DFT results

Compound & Space group & System & Functional & Remark & Result \\
\hline
polar orthorhombic hafnium oxide & Pca2$_1$, orthorhombic & $\mathrm{Si_{Hf}}$ defect, minimum-energy configuration at every charge state & DD-r2SCAN & not checked against measurements & transition level above valence band (0/-1) 5.37 eV; pressure coefficient of the transition level's height above the valence band (0/-1) 40 meV/GPa; pressure coefficient of the transition level's depth below the conduction band (0/-1) -29 meV/GPa \\
3C-silicon carbide & - & $\mathrm{Ca_{Si}}$ defect & r2SCAN with HSE06 band edges & a charge may not be stable & transition level above valence band (-1/-2) 1.95 eV; transition level below conduction band (-1/-2) 0.28 eV \\